DFT results

[r2SCAN meta-GGA] Ta2CuAl (space group Pmmm): density of states within about 0.2 eV of the Fermi energy = 0.473 states/eV per atom, mean Fermi velocity ⟨vF⟩ = 4.487 10⁵ m/s